Cd<sub>3</sub>ZnS<sub>2</sub>Se<sub>2</sub> (#6) / DFT (PBE) / conduction-band effective mass 0.10 mₑ